First-principles data

Compound; Case; Theory; Dipole moment [D]
gaseous TeCl(SH); name: chloro(sulfanyl)tellurium; ωB97M-V without VV10//ωB97X-D3(BJ); 1.91